crystal	system	method	remark	harmonic wavenumber (intensity-weighted mean) [cm-1]
hydroxylated monoclinic HfO2(-111), with 2.3 terminal OH, 2.3 bridging OH and 2.3 H2O per nm²	band of the bend of OH bonded to Hf (3 modes per cell), 1.3 nm² cell	rev-vdW-DF2	such values missed their lab check in r2SCAN+rVV10	701